{"compound": "V6Ga2C", "space_group": "I4/mmm", "system": "-0.75% biaxial strain in the (100) plane", "method": "r2SCAN meta-GGA", "remark": "doubtful: the cells may differ in a second way, such as a distortion that only some of them made, so their differences needn't come from the stated change", "DOS within ~0.2 eV of EF [states/eV per atom]": 0.712, "energy relative to the unstrained structure [meV atom⁻¹]": -1.558, "mean in-plane normal stress in the tension-positive convention [GPa]": 0.702}
{"compound": "cubic CdCsH3", "space_group": "Pm-3m", "method": "DFT (PBEsol)", "DOS within ~0.2 eV of EF [states/eV per atom]": 0.087}
{"compound": "UAl2", "space_group": "Fd-3m", "system": "+3% uniaxial strain along [001], other dimensions held", "method": "TM", "DOS within ~0.2 eV of EF [states/eV per atom]": 1.678, "spin polarisation near the Fermi level [%]": 47.47, "maximum atom-resolved spin moment [μ_B]": 2.335, "energy relative to the unstrained structure [meV atom⁻¹]": 10.20, "σ_uniaxial (tensile > 0) [GPa]": 5.681}
{"compound": "hexagonal AlNiPdHf", "space_group": "P-6m2", "method": "DFT (PBEsol)", "DOS within ~0.2 eV of EF [states/eV per atom]": 0.599, "relative total energy (P-3m1 phase taken as zero) [meV atom⁻¹]": 11.99}